Calculated properties

## InYAl2N4 (space group P3m1), -1.5% biaxial strain in the (0001) plane
GGA-PBEsol results
lowest optical phonon frequency at Γ (imaginary shown as negative): 43.00 cm-1

## Lu3PdNi2 (space group P4/mmm, #123)
MACE-MPA-0 (machine-learned potential) results
lowest optical phonon frequency at Γ (imaginary shown as negative): 34.16 cm-1

## HfZrGe2As2 (space group P4mm, #99)
PET-OMAD-S (machine-learned potential) results
lowest optical phonon frequency at Γ (imaginary shown as negative): 80.47 cm-1

## HfAuGeSi (space group P4/nmm)
MACE-MPA-0 (machine-learned potential) results
lowest optical phonon frequency at Γ (imaginary shown as negative): -43.88 cm-1

## Pb2HgSTeSe (space group Cm, #8)
r²SCAN results
lowest optical phonon frequency at Γ (imaginary shown as negative): -78.90 cm-1

## KBaSb (space group P-62m, #189)
N12 results
lowest optical phonon frequency at Γ (imaginary shown as negative): 43.95 cm-1

## RhNi2Cu2Al5 (space group P4mm)
GGA-PBEsol results
lowest optical phonon frequency at Γ (imaginary shown as negative): 84.47 cm-1

## Hf4GaC3 (space group P6_3/mmc, #194)
MACE-MPA-0 (machine-learned potential) results
lowest optical phonon frequency at Γ (imaginary shown as negative): 34.53 cm-1

## CoNiCu (space group P3m1, #156)
EAM (force field) results
lowest optical phonon frequency at Γ (imaginary shown as negative): 108.1 cm-1

## Li4In2Al2Se3S5 (space group P1)
PET-MAD-S 1.6+D3(BJ) (machine-learned potential) results
lowest optical phonon frequency at Γ (imaginary shown as negative): 55.71 cm-1

## C20H13Br2N (space group P-1, #2)
rVV10 results
lowest optical phonon frequency at Γ (imaginary shown as negative): 19.80 cm-1

## Mn3Al2Ge (space group Cmmm, #65)
GGA-PBEsol results
lowest optical phonon frequency at Γ (imaginary shown as negative): 172.9 cm-1

## PtAl4Si (space group P4/mmm, #123)
PET-OMat-S (machine-learned potential) results
lowest optical phonon frequency at Γ (imaginary shown as negative): 119.2 cm-1

## Cd7Cu (space group Cmmm, #65)
r²SCAN results
lowest optical phonon frequency at Γ (imaginary shown as negative): 32.34 cm-1

## Sc2OsNi (space group P4/mmm, #123)
HSE results
lowest optical phonon frequency at Γ (imaginary shown as negative): 149.7 cm-1

## Y2Hg2In (space group P4/mbm, #127)
PET-OMAD-S (machine-learned potential) results
lowest optical phonon frequency at Γ (imaginary shown as negative): 29.33 cm-1

## Sr4CaO5 (space group I4/m, #87)
GGA-PBEsol results
lowest optical phonon frequency at Γ (imaginary shown as negative): 120.6 cm-1

## HfVSi (space group P-62m, #189)
PET-OMat-S (machine-learned potential) results
lowest optical phonon frequency at Γ (imaginary shown as negative): 106.2 cm-1

## NbPt2Co (space group P4/mmm)
HSE results
lowest optical phonon frequency at Γ (imaginary shown as negative): 71.78 cm-1

## Ni2Ir4GaAl (space group P4/mmm)
MACE-MPA-0 (machine-learned potential) results
lowest optical phonon frequency at Γ (imaginary shown as negative): 27.49 cm-1

## C2H6Zn (space group P21/c)
r2SCAN+D3(BJ) results
lowest optical phonon frequency at Γ (imaginary shown as negative): 50.35 cm-1

## Hg3Zn3Se5Te (space group P3m1, #156)
GGA-PBEsol results
lowest optical phonon frequency at Γ (imaginary shown as negative): 18.24 cm-1

## LaNiGaSi (space group Cmcm)
MACE-MPA-0 (machine-learned potential) results
lowest optical phonon frequency at Γ (imaginary shown as negative): 70.58 cm-1

## HfPd2In (space group P4/mmm, #123), +1.5% [100] uniaxial strain
r²SCAN results
lowest optical phonon frequency at Γ (imaginary shown as negative): 82.33 cm-1